First-principles data

4H-SiC [#186], carbon-site fluorine, 4H polytype, hexagonal (h) C site, neutral, 1 unpaired electron, F relaxed off the site, 1e20 defects/cm³, averaged over directions by PBEsol (partly with r2SCAN force constants) + T-matrix and Boltzmann transport (remark: the same calculation in r2SCAN missed its lab check; leaves out scattering by the defect's spin or reorientation; may not be converged in the phonon mesh; from a small supercell, whose images affect the defect strongly; rough, as an atom is too loosely held to be harmonic) => lattice thermal conductivity at 300 K (with only the defect's mass change) 412 W/(m K), lattice thermal conductivity at 300 K (with only the defect's force-constant change) 133 W/(m K)
2H-AlN, aluminum-site indium, neutral defects, 1 × 10²⁰ cm⁻³, directionally averaged by r2SCAN + T-matrix and Boltzmann transport (remark: this method missed its lab check) => lattice thermal conductivity at 300 K (free paths limited by boundaries to 20 nm) 29.9 W/(m K), lattice thermal conductivity at 300 K (free paths limited by boundaries to 100 nm) 62.4 W/(m K), lattice thermal conductivity at 300 K (free paths limited by boundaries to 1000 nm) 95.4 W/(m K)
diamond (C), zinc interstitial, charge state q = 0 by HSE06 (partly with r2SCAN force constants) + T-matrix and Boltzmann transport (remark: the same calculation in r2SCAN missed its lab check; rough, as it's largely extrapolated to long waves; from a small supercell, whose images affect the defect strongly) => lattice thermal conductivity at 300 K (1e21 defects/cm³) 143 W/(m K)
ZnInGaO₄ [#160], indium-site cobalt, 1 × 10²⁰ neutral defects per cm³, ordered configuration, averaged over crystal directions by HSE06 (partly with r2SCAN force constants) + T-matrix and Boltzmann transport (remark: the same calculation in r2SCAN missed its lab check; the real, disordered material conducts heat much less well) => lattice thermal conductivity at 300 K (free paths limited by boundaries to 20 nm) 5.50 W/(m K), lattice thermal conductivity at 300 K (free paths limited by boundaries to 100 nm) 9.84 W/(m K), lattice thermal conductivity at 300 K (free paths limited by boundaries to 1000 nm) 16.8 W/(m K)
α-Al₂O₃, oxygen-site fluorine, defect charge +1, conc. 1E20 cm-3, w/o free-carrier scattering, directional avg. by HSE06 (partly with r2SCAN force constants) + T-matrix and Boltzmann transport (remark: the same calculation in r2SCAN missed its lab check on dopants that give free carriers; the defect's scattering is probably a little low) => lattice thermal conductivity at 300 K (with only the defect's force-constant change) 35.1 W/(m K)
zinc-blende InAs [F-43m], H on As's site, charge +2, H relaxed off the site, like an interstitial beside a vacancy, no free-carrier scattering, 1e20 defects/cm³ by HSE06 (partly with r2SCAN force constants) + T-matrix and Boltzmann transport (remark: the same calculation in r2SCAN missed its lab check on dopants that give free carriers; the defect's scattering is probably a little low) => lattice thermal conductivity at 300 K (free paths limited by boundaries to 20 nm) 2.30 W/(m K), lattice thermal conductivity at 300 K (free paths limited by boundaries to 100 nm) 3.74 W/(m K), lattice thermal conductivity at 300 K (free paths limited by boundaries to 1000 nm) 5.81 W/(m K)
BN [#216], boron-site zirconium, net charge +1 per defect, number density 1 x 10^20/cm^3, scattering by free charge carriers excluded by HSE06 (partly with r2SCAN force constants) + T-matrix and Boltzmann transport (remark: the same calculation in r2SCAN missed its lab check on dopants that give free carriers; from a small supercell, whose images affect the defect strongly) => lattice thermal conductivity at 300 K (with only the defect's mass change) 362 W/(m K)
monoclinic Ga₂O₃, oxygen-site nitrogen, three-coordinate oxygen site (two Ga_tet neighbors), defect charge +1, N relaxed off-center, electron–phonon scattering not included, 1 × 10²⁰ defects per cm³, isotropic average by r2SCAN + T-matrix and Boltzmann transport (remark: this method missed its lab check on dopants that give free carriers; the defect's scattering is probably a little low) => lattice thermal conductivity at 300 K (with only the defect's force-constant change) 16.7 W/(m K)
ZB GaAs, gallium-site molybdenum, net charge -1 per defect, number density 1 x 10^20/cm^3, scattering by free charge carriers excluded by HSE06 (partly with r2SCAN force constants) + T-matrix and Boltzmann transport (remark: the same calculation in r2SCAN missed its lab check on dopants that give free carriers; the defect's scattering is probably a little low; the change in the bonds probably reaches beyond the atoms calculated; from a small supercell, whose images affect the defect strongly) => lattice thermal conductivity at 300 K (free paths limited by boundaries to 20 nm) 6.72 W/(m K), lattice thermal conductivity at 300 K (free paths limited by boundaries to 100 nm) 14.6 W/(m K), lattice thermal conductivity at 300 K (free paths limited by boundaries to 1000 nm) 27.3 W/(m K)
bixbyite In₂O₃, aluminum interstitial, net charge +3 per defect, number density 1 x 10^20/cm^3, scattering by free charge carriers excluded by r2SCAN + T-matrix and Boltzmann transport (remark: this method missed its lab check on dopants that give free carriers; the defect's scattering is probably a little low) => lattice thermal conductivity at 300 K (with only the defect's force-constant change, as if it had no mass) 8.90 W/(m K)
periclase (MgO), magnesium-site aluminum, net charge +1 per defect, number density 1 x 10^20/cm^3, scattering by free charge carriers excluded by r2SCAN + T-matrix and Boltzmann transport (remark: this method missed its lab check on dopants that give free carriers) => lattice thermal conductivity at 300 K (with only the defect's mass change) 53.6 W/(m K)